bare TiN(100) surface versus an amorphous SiO2 surface with 4.1 OH per nm², initial uptake of bis(cyclopentadienyl)ruthenium after the inhibitor butylphosphonic acid (100 Pa; a full layer wherever it stays), P_prec = 10 Pa
functional: transition-state theory on rev-vdW-DF2//r2SCAN+rVV10 (no better than guessing on published processes)
remark: this method missed its lab check on sticking probabilities; first steps on ideal surfaces, not a film's selectivity; one patch of a glass that a learned potential made; the slab has a lower form; this approach missed its lab check on selectivity; uptake on TiN(100) may be too low
log10(rate on TiN(100) / rate on SiO2) at 150 °C: -79.2
log10(rate on TiN(100) / rate on SiO2) at 250 °C: -63.9
log10(rate on TiN(100) / rate on SiO2) at 350 °C: -53.4